Calculated properties

Compound  Symmetry  Case  Method  Remark  Binding energy to the dislocation (positive if they attract, Fermi level at mid-gap, charge +1 at the core and +2 in the bulk) [eV]  Binding energy to the dislocation (positive if they attract, charge +2) [eV]  Binding energy to the dislocation (positive if they attract, charge +1) [eV]  Binding energy to the dislocation (positive if they attract, charge 0) [eV]
Si  Fd$\bar{3}$m, #227  tellurium replacing silicon at the Frank partial dislocation bordering an inserted extra plane, Burgers vector 1/3⟨111⟩, line along ⟨110⟩, fault plane (111), core structure: 5/7 ring, with every atom fourfold, one defect per 15.4 Å of line  HSE06 on r²SCAN geometries  the same calculation in r2SCAN missed its lab check  0.91  0.55  1.10  1.46